Computed values

## MnFeCo3Ni3 in P-4m2
PET-OMat-S (machine-learned potential) results
elastic constant C44: 134.1 GPa
Poisson's ratio (Hill average): 0.291
longitudinal speed of sound in a polycrystal: 5.651 km/s
transverse speed of sound in a polycrystal: 3.065 km/s
elastic Debye temperature: 456.5 K

## AgCu2Co2 in R3m
PET-OMat-S (machine-learned potential) results
elastic constant C44: 39.96 GPa
Poisson's ratio (Hill average): 0.339
longitudinal speed of sound in a polycrystal: 4.782 km/s
transverse speed of sound in a polycrystal: 2.359 km/s
elastic Debye temperature: 337.5 K

## CdCrF4 in I4/mcm
PET-OMat-S (machine-learned potential) results
elastic constant C44: 29.60 GPa

## Cs2CdPbI6 in Fm-3m
DFT (PBEsol) results
elastic constant C44: 5.21 GPa
Poisson's ratio (Hill average): 0.328
longitudinal speed of sound in a polycrystal: 2.463 km/s
transverse speed of sound in a polycrystal: 1.247 km/s
elastic Debye temperature: 117.4 K

## ordered Sn0.75Ge0.25O2 in R-3
PET-OMAD-S+D3(BJ) (machine-learned potential) results
elastic constant C44: 97.67 GPa
Poisson's ratio (Hill average): 0.281
longitudinal speed of sound in a polycrystal: 7.053 km/s
transverse speed of sound in a polycrystal: 3.892 km/s
elastic Debye temperature: 592.6 K

## Mg6Zn2BN in P4/mmm
PET-OMat-S (machine-learned potential) results
elastic constant C44: 29.68 GPa

## 1T-HfSe2 in P-3m1
CHGNet 0.3.0+D3(BJ) (machine-learned potential) results
elastic constant C44: 7.03 GPa
Poisson's ratio (Hill average): 0.337

## GaAl2BN4 in P3m1
PET-OMAD-S (machine-learned potential) results
elastic constant C44: 99.07 GPa

## fcc Cu
DFT (PBE) results
elastic constant C44: 77.74 GPa
Poisson's ratio (Hill average): 0.338
longitudinal speed of sound in a polycrystal: 4.831 km/s
transverse speed of sound in a polycrystal: 2.391 km/s
elastic Debye temperature: 349.0 K
experimental value: C44 75.4 GPa (single crystal, 298 K, adiabatic), Poisson's ratio 0.33 (fcc, approximate), longitudinal speed of sound 5010 m/s (298 K, rolled), transverse speed of sound 2260 m/s (mean value), Debye temperature 320 K (approximate, rounded value)

## Sn7Si in P3m1
GFN1-xTB (tight binding) results
elastic constant C44: 13.92 GPa
Poisson's ratio (Hill average): 0.360
Vickers hardness (empirical estimate): 2.677 GPa
longitudinal speed of sound in a polycrystal: 3.847 km/s
transverse speed of sound in a polycrystal: 1.798 km/s
elastic Debye temperature: 188.8 K

## Mg3STe2 in P3m1
PET-OMAD-S+D3(BJ) (machine-learned potential) results
elastic constant C44: 9.48 GPa
Poisson's ratio (Hill average): 0.375
longitudinal speed of sound in a polycrystal: 4.084 km/s
transverse speed of sound in a polycrystal: 1.827 km/s
elastic Debye temperature: 201.3 K

## hexagonal diamond Sn in P6_3/mmc
GFN1-xTB (tight binding) results
elastic constant C44: 17.74 GPa

## LuIn2Ga in P4/mmm
SevenNet-0 (machine-learned potential) results
elastic constant C44: 19.02 GPa
Poisson's ratio (Hill average): 0.403
longitudinal speed of sound in a polycrystal: 2.804 km/s
transverse speed of sound in a polycrystal: 1.133 km/s
elastic Debye temperature: 134.8 K

## Al6N5P in P3m1
PET-OMat-S (machine-learned potential) results
elastic constant C44: 86.76 GPa
Poisson's ratio (Hill average): 0.254
Vickers hardness (empirical estimate): 13.64 GPa
longitudinal speed of sound in a polycrystal: 9.458 km/s
transverse speed of sound in a polycrystal: 5.433 km/s
elastic Debye temperature: 787.2 K

## BaO2 in I4/mmm, lattice parameters set to SrO2 values
MACE-MPA-0 (machine-learned potential) results
elastic constant C44: 24.09 GPa
Poisson's ratio (Hill average): 0.349

## Na2Ba6BiAsO12 in R-3
MACE-MPA-0+D3(BJ) (machine-learned potential) results
elastic constant C44: 37.41 GPa